First-principles data

the gas-phase electron-impact dissociative ionization InCl(AsH3) + e⁻ → Cl⁺ + In(AsH3) + 2e⁻ was studied in ωB97M-V//ωB97X-D3(BJ) (remark: not checked against measurements), where its minimum energy thermochemically required for the reaction at 0 K equals 17.54 eV. an isolated pair of neutral Al and P atoms (lowest electronic state found, spin-unrestricted) was studied in scalar-relativistic CCSD(T) (remark: unlike r2SCAN's), where its twice the total spin projection (2S_z) at 0.125 Å equals 2 and its twice the total spin projection (2S_z) at 0.4 Å equals 2. Within PBEsol ΔSCF on r2SCAN+rVV10 geometries, a surface Si atom (bonded to H and 3 Si, and to B of the adsorbate; 0.1 Å below the adsorbate-free surface's top heavy atom) beside intact adsorbed BH3 on Si(100)-(2×1):H with H–Si–Si–H dimers (surface concentration Γ = 0.85 nm⁻²) (remark: its lab check passed, but had no case like this) is found to have an EB(Si 2p3/2) (adsorbate-free surface E_vac = 0, calibrated to one experimental line) of 104.87 eV and a Si 2p3/2 chemical shift referenced to the substrate's own Si 2p3/2 line of 0.88 eV. Within DFT-r2SCAN, Mn migration by the interstitial mechanism in monoclinic HfO2 [P21/c] (path: the lowest for long-range travel within one plane, charge +3) (remark: a rival form or path lies close; the supercell may bias an open shell's anisotropy; not checked against measurements) is found to have a lowest eigenvalue of the saddle-point elastic dipole tensor relative to the orientation-averaged ground state (positive for lattice expansion) of 7.2 eV, a second-largest eigenvalue of the migration dipole tensor P_sad − ⟨Pgs⟩, ground state averaged over its orientations, positive sign for dilation of 18.9 eV and a ΔP_max, largest principal elastic dipole of the transition state after subtracting the orientation-averaged ground-state dipole (positive for dilatation of the crystal) of 31.3 eV. Within DFT-r2SCAN, an O atom (bonded to 1 In, 1 Ga and 2 Zn; 3.40 Å from the defect) at an O vacancy (charge +2; the missing O was bonded to 3 In and 1 Ga; nearest metals In at 2.3 Å, In at 2.3 Å, Ga at 2.5 Å, In at 2.6 Å and In at 3.4 Å) in a-In–Ga–Zn–O with cation ratio In:Ga:Zn = 5:1:3 (remark: such values missed their lab check; a learned potential made the glass) is found to have a nuclear quadrupole coupling constant C_Q of ¹⁷O of 3.59 MHz and a ηQ of 0.33. The reaction Ru(EtCp)2 → C14H17Ru* + H* (by C-H scission; Ru(EtCp)2 = bis(ethylcyclopentadienyl)ruthenium) at a full inhibitor layer of aniline (bound by aniline → C6H6N* + ½ H2; 1.9 per nm²), less one molecule per cell, on bare (0001) face of ruthenium (surface cell area 1.57 nm²) was studied in r2SCAN+rVV10 (remark: not checked against measurements), where its TS energy relative to separated reactants equals -1.63 eV, its surface reaction barrier starting from the adsorbed state equals 0.37 eV, its TS energy on the inhibited surface relative to that on the uninhibited surface, each at its best site equals 0.67 eV and its reaction energy to the adsorbed products, relative to the separated reactants equals -2.40 eV. Within harmonic transition-state theory on r2SCAN+rVV10//rev-vdW-DF2, loss of one H from SiH3OC(CH3)(CHC(CH3)(O))* to form SiH2OC(CH3)(CHC(CH3)(O))* and H* on mixed Co/Si-terminated CoSi(100) (remark: the same calculation in rev-vdW-DF2 missed its lab check on barriers; a lower, chelated state may have been missed; it probably has a faster way to split; the slab's lower magnetic state isn't used) is found to have a log10 of the forward rate constant in s⁻¹ at 200 °C of 10.9, a log10 of the forward rate constant in s⁻¹ at 300 °C of 11.3 and a log10 of the forward rate constant in s⁻¹ at 400 °C of 11.6. Within optB88-vdW//r2SCAN+rVV10, the reaction O-H* + MoO2Cl2 → O-MoO2Cl* + HCl at a full inhibitor layer of bis(dimethylamino)dimethylsilane (bound by SiMe2(NMe2)2 + H* → SiC4H12N* + C2H7N; 2.0 per nm²), less one molecule per cell, on OH-terminated amorphous TiO2 (4.1 OH nm⁻²) (surface cell area 1.46 nm²) (remark: not checked against measurements; one patch of a glass that a learned potential made) is found to have a TS energy relative to separated reactants of -0.23 eV, a surface reaction barrier starting from the adsorbed state of 0.81 eV, a TS energy on the inhibited surface relative to that on the uninhibited surface, each at its best site of 0.55 eV, a reaction energy to the adsorbed products, relative to the separated reactants of -0.82 eV and a reaction energy to the fully separated products, referenced to the separated reactants of -0.42 eV.